| crystal | space group | theory | formation energy [eV atom⁻¹] |
|---|---|---|---|
| GdSi (gadolinium monosilicide) | Pnma, No. 62 | DFT-PBEsol | -0.87 |